{"formula": "ZrN", "sg": "P63/mmc", "case": "no spin", "experimental value": "ZrN (phase not stated): band gap = 0 eV (metallic, no gap)", "xc": "r²SCAN", "calculated VBM–CBM gap [eV]": 0.00}
{"formula": "GeW2TeSe4", "sg": "P3", "xc": "HSE06", "calculated smallest direct band-gap energy Eg,dir [eV]": 1.72, "calculated band-gap energy (incl. SOC) [eV]": 1.43}
{"formula": "Na2Mo3Te4", "sg": "P-1", "xc": "r2SCAN+rVV10", "G [GPa]": 19, "elastic modulus [GPa]": 47}
{"formula": "Ag4TeO5", "sg": "C2/c", "xc": "an optimally tuned hybrid (PBE-based, with a spin-orbit correction)", "calculated lowest direct band gap minus fundamental band gap from the optimally tuned hybrid [eV]": 0.00}
{"formula": "Cs2CuSbSe4", "sg": "Fddd", "xc": "HSE06", "calculated VBM–CBM gap [eV]": 1.75}
{"formula": "CaDyOs2Si2", "sg": "P4/nmm", "xc": "r²SCAN", "volume per atom [Å3/atom]": 19.7}
{"formula": "ordered LaW0.5Mo0.5N3", "sg": "C2", "xc": "r²SCAN", "magnetic moment per atom [Bohr magnetons per atom]": 0.00}
{"formula": "K6FeSb5S12", "sg": "C2", "xc": "HSE06", "calculated smallest direct band-gap energy Eg,dir [eV]": 1.95, "calculated band-gap energy (incl. SOC) [eV]": 1.94}
{"formula": "Ba4Rh6O19", "sg": "I23", "case": "(110) slab", "xc": "r²SCAN", "surface formation energy [J/m2]": 0.90}
{"formula": "Ta36CdSi17C18", "sg": "P-6m2", "xc": "r²SCAN", "density ρ [g cm⁻³]": 12.24, "cohesive energy of the solid [eV atom⁻¹]": 7.55, "electronic DOS g(EF) [per eV per atom]": 0.28}
{"formula": "Sc2Hf3B2C4", "sg": "Cmcm", "case": "(111) slab", "xc": "r²SCAN", "surface formation energy [J/m2]": 1.69}
{"formula": "BaLaMgWO5N", "sg": "P1", "xc": "r²SCAN", "magnetic moment per atom [Bohr magnetons per atom]": 0.00}